trigonal palladium ditelluride (PdTe₂) [P3̄m1], point defect N_Te, 1 out of 18 by SOGGA -> density of states N(E) averaged over approximately E_F ± 0.4 eV 0.502 states/eV per atom
triclinic Ta₇VC₈ [P1̄], neutral point defect Va_C (site 3 of 4), 32-atom supercell by HSE -> density of states N(E) averaged over approximately E_F ± 0.4 eV 0.292 states/eV per atom
orthorhombic Ta₂CuCo₃Al₃ [Amm2] by r²SCAN -> density of states N(E) averaged over approximately E_F ± 0.4 eV 0.561 states/eV per atom
Pd3CuO6 [R3], neutral Cu vacancy, 40-atom cell by HSE -> density of states N(E) averaged over approximately E_F ± 0.4 eV 0.304 states/eV per atom
Ti4CoBi2 [C2/c] by r²SCAN -> density of states N(E) averaged over approximately E_F ± 0.4 eV 0.877 states/eV per atom
Au3Sb2 [Ibam], Ga substituting for Sb, 1 in 12 by GGA-PBEsol -> density of states N(E) averaged over approximately E_F ± 0.4 eV 0.393 states/eV per atom
rhombohedral Zr₂WTi₂C₅ [R3̄m], point defect B_C (next to 6 Ti), 1 out of 20 by GGA-PBEsol -> density of states N(E) averaged over approximately E_F ± 0.4 eV 0.263 states/eV per atom
β-tungsten, point defect La_W (12-fold site), 6.25% La doping by LAK -> density of states N(E) averaged over approximately E_F ± 0.4 eV 0.617 states/eV per atom
monoclinic Hf₄NiGe₄ [C2/m], point defect W_Hf (14-fold site), 1 out of 12 by SG4 -> density of states N(E) averaged over approximately E_F ± 0.4 eV 0.423 states/eV per atom
tetragonal Sc₂Pd₂Sn [P4/mbm] by LAK -> density of states N(E) averaged over approximately E_F ± 0.4 eV 0.459 states/eV per atom
BeAg2GeTe4 [Fmm2] by GGA-PBEsol -> density of states N(E) averaged over approximately E_F ± 0.4 eV 0.337 states/eV per atom
MnPd4Cu3 [P4/mmm] by r²SCAN (remark: not the ground state) -> density of states N(E) averaged over approximately E_F ± 0.4 eV 0.358 states/eV per atom, spin polarization ratio near the Fermi energy -0.43 %, maximum spin magnetic moment on a single atom 4.226 μB
A15 V₃Al by HISS -> density of states N(E) averaged over approximately E_F ± 0.4 eV 1.063 states/eV per atom
Y8C3NS4 [R-3m] by r²SCAN+rVV10+SOC -> density of states N(E) averaged over approximately E_F ± 0.4 eV 0.143 states/eV per atom
infinite-layer CaCuO₂, point defect Pd_Cu, 1 out of 8 by GGA-PBEsol -> density of states N(E) averaged over approximately E_F ± 0.4 eV 0.282 states/eV per atom
α-tungsten diphosphide, point defect Ta_W, 1 out of 12 by r²SCAN+SOC -> density of states N(E) averaged over approximately E_F ± 0.4 eV 0.320 states/eV per atom